Q: What does r2SCAN on r2SCAN+rVV10 geometries give for a surface Hf atom (bonded to 6 O, and to O of the adsorbate; 1.8 Å below the adsorbate-free surface's top heavy atom) beside the adsorbed product of the step (O)2Hf(C5H5)(NMe2)* + H2O → (O)2Hf(C5H5)(OH)* + HNMe2 (earlier: HfCp(NMe2)3 binds at O-H and loses NMe2 as HNMe2, then the grafted group loses NMe2 as HNMe2 to another O-H) on hydroxylated (-111) surface of monoclinic HfO2 with 2.3 terminal and 2.3 bridging OH groups per nm² (surface concentration Γ = 0.76 nm⁻²) (remark: the product may have lower forms)?
A: The Bader charge of Hf (ground state) is 2.67 e and the Bader charge of Hf (with the core hole, counting its charge) is 2.81 e.

Q: What does r2SCAN on r2SCAN+rVV10 geometries give for a Hf atom (in C4H15HfN2O3Si; bonded to 3 O and N, and to 2 O of the surface) of the adsorbed product of the step Hf-O-H* + SiH(NMe2)3 → Hf-O-SiH(NMe2)2* + HNMe2 (earlier: HfCl4 binds at O-H and loses Cl as HCl, then H2O replaces the grafted group's Cl with OH, releasing HCl (three times)) on (101)-oriented α-cristobalite SiO2 with a single-silanol surface concentration of 4.9 × 10¹⁴ cm⁻² (surface concentration Γ = 0.61 nm⁻²) (remark: the product may have lower forms)?
A: The Bader charge of Hf (ground state) is 2.64 e, the Bader charge of Hf (with the core hole, counting its charge) is 2.80 e and the adsorbate's gain of Bader electrons with the core hole (which overstates the charge transfer) is 0.29.